DFT results

## bixbyite Al2O3 (Ia-3)
r²SCAN results
modulus of rigidity (G): 142 GPa
E: 354 GPa
measured: Al2O3 (phase not stated): shear modulus 153 GPa (ceramic), Young's modulus 380 GPa (whisker)